First-principles data

PBEsol predicts that a substitutional Na impurity at the Si site in zircon (ZrSiO4) (substituted fraction x = 1/6) has a total spin moment per cell of 3 μ_B and a maximum site-projected spin moment of 0.769 μ_B.
HSE06 predicts that a neutral vacancy on the Sr sublattice in Sr2AuZn4Al3 (P-4m2) (pure-element reservoirs, 40-atom supercell) (remark: doubtful: it includes the strain energy of another functional's geometry) has a ΔEf of 2.82 eV.